First-principles data

PBEsol run on SnSi3CGe3 [R3m] finished: near-Fermi-level density of states (DOS, window half-width ≈ 0.2 eV) = 0.043 states/eV per atom
PBEsol run on WRuIr2 [Cmcm, no. 63] finished: near-Fermi-level density of states (DOS, window half-width ≈ 0.2 eV) = 0.408 states/eV per atom, Voigt–Reuss–Hill shear modulus = 228.3 GPa, Hill-averaged Young's modulus = 569.8 GPa, Poisson's ratio νH in the Hill approximation = 0.248, isotropic aggregate VP = 5.881 km s⁻¹, transverse sound velocity vt of the polycrystalline aggregate = 3.406 km s⁻¹
r2SCAN run on ZrCoCuZn [F-43m] finished: near-Fermi-level density of states (DOS, window half-width ≈ 0.2 eV) = 0.417 states/eV per atom, mean carrier speed at the Fermi energy = 4.075 10⁵ m/s, spin polarization near the Fermi level = 16.33 %, maximum spin magnetic moment on a single atom = 1.647 μB
TASK run on Hf3S2Se3Te [P3m1, no. 156], -2.4% biaxial strain in the (0001) plane, other dimensions held finished: near-Fermi-level density of states (DOS, window half-width ≈ 0.2 eV) = 0.148 states/eV per atom
HSE06 run on BaMgAg [P4/nmm, no. 129] (remark: doubtful: the average over energy may be far from the value at the Fermi level itself, and can even change the other way) finished: near-Fermi-level density of states (DOS, window half-width ≈ 0.2 eV) = 0.763 states/eV per atom
GAM run on NbAuAl [P-6m2], on the lattice of HfAuAl finished: near-Fermi-level density of states (DOS, window half-width ≈ 0.2 eV) = 0.721 states/eV per atom, mean carrier speed at the Fermi energy = 2.419 10⁵ m/s, orientationally averaged unscreened plasma frequency = 2.620 eV, basal-plane Drude plasma energy ħω_p = 2.666 eV, bare c-axis plasma frequency ωp,c = 2.525 eV, directionally averaged resistivity–mean free path product = 18.10 10⁻¹⁶ Ω m²
HSE06 run on BaNi2Si2 [C2/m, no. 12] finished: near-Fermi-level density of states (DOS, window half-width ≈ 0.2 eV) = 0.281 states/eV per atom
MS2 run on BaZn2SiGe [Imm2, no. 44] finished: near-Fermi-level density of states (DOS, window half-width ≈ 0.2 eV) = 0.248 states/eV per atom
BEEF-vdW run on Mo2S3Te [P3m1] finished: near-Fermi-level density of states (DOS, window half-width ≈ 0.2 eV) = 0.334 states/eV per atom
PBEsol+SOC run on YTiO [P4/nmm, no. 129], on the lattice of ScTiO finished: near-Fermi-level density of states (DOS, window half-width ≈ 0.2 eV) = 0.854 states/eV per atom
PBEsol+SOC run on Ba2Ta2Se2OF2 [I4/mmm], on the lattice of Ba2V2Se2OF2 finished: near-Fermi-level density of states (DOS, window half-width ≈ 0.2 eV) = 0.411 states/eV per atom
HSE06 run on ZnZr3 [P63/mmc, no. 194], on the lattice of MgZr3 (remark: doubtful: the average over energy may be far from the value at the Fermi level itself, and can even change the other way) finished: near-Fermi-level density of states (DOS, window half-width ≈ 0.2 eV) = 1.209 states/eV per atom